First-principles data

- ordinary-density a-SiO$_{2}$ constructed with a bond-switching algorithm, reaction Si-O + HBr → Si-Br + H-O of one molecule with one Si-O bond, representative scissile bond of 1.6 Å, attacked Si center 4-fold coordinated by O, departing O 2-fold by Si with a bond angle of 155°: r2SCAN+rVV10 (remark: the glass is a bond-switching model) ΔE$_{ZPE}$ (free gas + empty glass → pre-reactive complex) 0.06 eV
- one Ni interstitial in carbon-doped oxide (SiCOH) with a methyl-to-Si ratio of 1/3, q = 0, average of the lowest-energy sites of the cells: HSE06 on r2SCAN geometries (remark: not checked against measurements; the glass is a bond-switching model) solution energy referenced to the isolated Ni atom -0.71 eV
- InGaZnO$_{4}$ in the amorphous phase, In atom (bonded to 5 O; to 6 O without the defect; 2.41 Å from the defect) at an O vacancy holding one H (charge -1; as H on metal; the missing O was bonded to 1 In, 2 Ga and 1 Zn; nearest metals Ga at 1.5 Å, Zn at 1.7 Å, In at 2.4 Å, Ga at 2.5 Å and Ga at 2.9 Å): HSE06 on r2SCAN geometries (remark: such values missed their lab check, which had only other elements; a learned potential made the glass; it may ionize in a larger cell; metals trap two of the electrons, and in HSE06 such forms are almost never as stable as charge +1) QCC C_Q for In-115 279 MHz
- free-standing rutile (P42/mnm) SnO$_{2}$(110) slab with 6 cation layers, 2×1 cell, bare faces, 2 indium in place of tin and 1 oxygen vacancy per 43 Å² cell, dopants in the middle layers: r2SCAN+rVV10 (remark: not checked against measurements) solution energy (taking up bixbyite In2O3 and giving off rutile SnO2) 1.217 eV per In, absolute difference in vacuum-level step between the doped and undoped films 0.01 eV
- ZrSiO$_{4}$ glass, one Ar atom, guest in the most stable position of one cell, its centre 2.8 Å from the nearest atom of the empty glass, nearest guest–host pair Ar–O at 2.91 Å: rev-vdW-DF2 on r2SCAN+rVV10 geometries (remark: not checked against measurements; a learned potential made the glass) incorporation energy E$_{inc}$ (free-gas reference, negative means bound) -0.01 eV
- wurtzite GaN with 16.7% Ca and 16.7% Zr on the cation sublattice, (0001) film, biaxial strain ε = -2%, one quasi-random cation arrangement in a Ga$_{32}$Ca$_{8}$Zr$_{8}$N$_{48}$ cell: r²SCAN (remark: not checked against measurements) basal-plane static dielectric constant at fixed strain 11.39, ε$_{∥}$(0) for E ∥ c at fixed strain 13.41
- H_i in a-In-Hf-Zn-O (In:Hf:Zn = 3:1:2), 145-atom model no. 4: HSE06 (remark: a learned potential made the glass; not checked against measurements; the RPA puts such levels lower in energy) (+1/-1) transition level below the conduction band minimum (most stable site for each charge state, hydride only for charge -1) -0.51 eV, trap depth below E$_{C}$ of the (+1/-1) level, with the energetically preferred site taken for each charge -0.38 eV
- hydroxylated ($\bar{1}$11) surface of monoclinic ZrO$_{2}$ with 4.5 bridging OH groups per nm², Cl atom (bonded to Cl, and to Zr of the surface; accepting an H bond from O) of intact adsorbed Cl2, surface coverage 0.75 nm⁻²: r2SCAN ΔSCF on r2SCAN+rVV10 geometries (remark: not checked against measurements; at best metastable, as a reacted form is lower; a bond of the surface opens) Cl 2p3/2 initial-state shift vs Cl bound to Cl in gaseous Cl$_{2}$ -1.93 eV
- ZB AsIn, W atom occupying an In lattice site (W$_{In}$), q = +1, S = 2/2, without phonon–carrier scattering, n$_{def}$ = 1×10²⁰ cm⁻³: HSE06 (partly with r2SCAN force constants) + T-matrix and Boltzmann transport (remark: the same calculation in r2SCAN missed its lab check on dopants that give free carriers; leaves out scattering by the defect's spin or reorientation) κ$_{lat}$ at 300 K with the defects modeled as pure mass disorder 21.0 W/m·K
- clean r-TiO$_{2}$(110), reaction NH3 → NH2* + H* (dissociative adsorption), 1.15 nm² supercell: r2SCAN+rVV10 (remark: not checked against measurements; sensitive to the slab's thickness) adsorption energy before reaction (negative if bound) -1.42 eV, reaction energy with the separated reactants as the zero of energy, to the product -0.68 eV
- Ir(111), with a quarter layer of O in fcc hollows (2×2), Ti atom (bonded to 4 Br, and to O and Ir of the surface) of intact adsorbed TiBr4, coverage 0.98 per nm²: RPBE ΔSCF on r2SCAN+rVV10 geometries (remark: not checked against measurements; at best metastable, as a reacted form is lower; a bond of the surface opens; less sure for a transition metal in a compound) XPS chemical shift of Ti 2p3/2 vs. Ti bonded to 4 Br in TiBr$_{4}$(g) (adsorbate-free surface work function added) -3.00 eV
- amorphous HfO2, one triplet O2 molecule, at one cell's bottleneck, in a ring of 4 Hf and 4 O atoms, centred 1.64 Å from the nearest atom of the undisturbed glass, closest contact O to O 2.11 Å, at the transition state: r2SCAN+rVV10 (remark: a learned potential made the glass; bonds of the glass change; the search can miss sites where the gas takes an electron or reacts; for the intact gas, which may also react with the glass; the gas is partly an ion, which semilocal DFT favours; some of the gas's spin passes to the glass; a lower path may be missing) highest harmonic frequency of the guest (host atoms fixed) 1130 cm⁻¹, 2nd highest guest harmonic frequency in the frozen-host approximation 430 cm⁻¹, 3rd highest harmonic normal-mode frequency of the gas species with the glass network fixed 330 cm⁻¹, 4th highest harmonic normal-mode frequency of the gas species with the glass network fixed 260 cm⁻¹, 5th highest harmonic normal-mode frequency of the gas species with the glass network fixed 220 cm⁻¹
- hydroxylated α-Al$_{2}$O$_{3}$(0001) (15.3 bridging OH/nm²), surface Al atom (bonded to 5 O; 1.4 Å below the adsorbate-free surface's top heavy atom) beside intact adsorbed NbCl5, surface coverage 0.73 nm⁻²: PBEsol ΔSCF on r2SCAN+rVV10 geometries (remark: its lab check passed, but had no case like this; its calibration, in a metal, may not carry over; a bond of the surface opens) Al 2p3/2 BE (vs. E$_{vac}$ of the adsorbate-free surface, one-point calibration to experiment) 77.72 eV
- InMe3 adsorbed on bare β-Si3N4(10-10), coverage 0.76 per nm², reacted: split into InCH3 (on N) and 2 × CH3 (on Si), 2 In-C bonds opened: ωB97M-V//r2SCAN+rVV10 (remark: not checked against measurements) reactive chemisorption energy, gas-phase reference (negative = exothermic) -7.44 eV
- Mo3Al (space group Pm-3n), Ga on Al's site: r²SCAN (remark: not checked against measurements) solution energy of Ga relative to bulk Ga and bulk Al 0.26 eV
- zinc-blende GaP, Ti atom occupying a Ga lattice site (Ti$_{Ga}$), spin state with total moment 0 μB for defect charge +1 and 1 μB for defect charge 0: HSE06 (remark: such values missed their lab check) spectral width of the emission at T = 0 K (e⁻ capture, initial q = +1) 0.17 eV, emission linewidth at 0 K for hole capture by the 0 charge state 0.16 eV
- a rearranged form of bare C54-TiSi2(001), after adsorbing 23.0 O per nm², 1.57 nm² cell: r2SCAN+rVV10 (remark: a rebuilt layer, which a real surface needn't reach; from a provisional projection) initial mean ICOHP of the Ti–Si back bonds that survive modification, for surface Ti that ends up lifted and bonded to 4 added O -1.65 eV, mean post-modification ICOHP of the unbroken back bonds to silicon for a lifted surface titanium atom bonded to 4 of the added oxygen atoms -0.47 eV
- glassy GaF$_{3}$, ligand transfer F* + Sn(acac)2 → acac* + SnF(acac), which hands acac to a top Ga atom (originally bonded to 5 F), 1.39 nm² supercell: r2SCAN+rVV10 (remark: one site of one small amorphous model) O-Ga distance of the newly formed bond in the product 1.87 angstrom
- the reaction MoF5* → MoF4* + F* on Si-terminated Mo3Si(110) precovered with 14.8 H per nm², 1.35 nm² cell: harmonic transition-state theory on optB88-vdW//rev-vdW-DF2 (remark: the same calculation in rev-vdW-DF2 missed its lab check on clean surfaces' barriers; the layer rearranges into a higher form than its reference, and a lower one may exist; may be too fast, as any rise to the separated fragments isn't counted; further bonds break past the saddle) common logarithm of the reaction probability per surface collision from the gas phase at 300 °C, layer blocking not included 0.0
- HfO$_{2}$/SiO$_{2}$ on strained Si$_{0.75}$Ge$_{0.25}$(001) with the in-plane lattice constant of Si, Ge atom (bonded to 2 Si at 2.33 to 2.35 Å, 1 Ge at 2.42 Å and 1 Sb at 2.60 Å; bonded to the added Sb; 1.9 Å into the Si0.75Ge0.25 from the Si0.75Ge0.25/SiO2 interface at the channel's lower face) at a Si dangling bond (backed by two Ge and one Si) with Sb in place of the Si (charge 0; 0.2 Å into the Si0.75Ge0.25 from the Si0.75Ge0.25/SiO2 interface at the channel's lower face) in a stack: PBEsol ΔSCF on HSE06 geometries (remark: atoms' shifts narrowly missed their lab check; one small model of the interface; the alloy is an ordered stand-in) Ge 2p binding energy shift referenced to the average in the interior of defect-free Si$_{0.75}$Ge$_{0.25}$ -0.09 eV, initial-state (IS) core-level shift ΔE$_{IS}$ of Ge 2p, with the mean binding energy inside the defect-free Si$_{0.75}$Ge$_{0.25}$ taken as zero -0.10 eV, final-state contribution to the Ge 2p binding-energy shift relative to the mean line inside defect-free Si$_{0.75}$Ge$_{0.25}$ 0.01 eV
- BAs (F-43m) with Be on 6.25% of the B sites (2.3×10²¹ cm⁻³), periodic array of neutral dopants, at the undoped r2SCAN lattice, no spin-orbit coupling: HSE06 on r2SCAN geometries (remark: this method missed its lab check) computed dopant-induced band-gap change ΔE$_{g}$ between host-derived band edges -0.149 eV
- H-covered InN(000-1), reaction H* + H* → H2(g) (recombinative desorption) at two neighbouring top atoms (N-H and N-H), H on three top atoms in four, 1.30 nm² cell: HSE06-D3(BJ)//r2SCAN+rVV10 (remark: not checked against measurements; its electronic state is in doubt) E$_{rxn}$, adsorbed final state, no desorption 4.97 eV, energy needed to release the adsorbed product into the gas phase 0.08 eV
- MgZn7Se8 (space group F-43m), interstitial Al, an ordered alloy, with the pure elements as reservoirs: rev-vdW-DF2 with HSE06 band edges (remark: a lower state may be missing; the guest may have taken a host atom's site; an unsure finite-size correction; not checked against measurements) ΔH$_{f}$ (E$_{F}$ = E$_{VBM}$ + E$_{g}$/2) 1.53 eV, favoured charge state with the Fermi energy at the middle of the band gap 3 e
- surface reaction Hf(NH$_{2}$)I$_{3}$_ads → Hf(NH)I$_{3}$_ads + H_ads on HfN(100), Hf/N termination: optB88-vdW//rev-vdW-DF2 (remark: this method puts whole depositions too far uphill) ΔE$_{r}$ (each adsorbed species calculated separately) -0.42 eV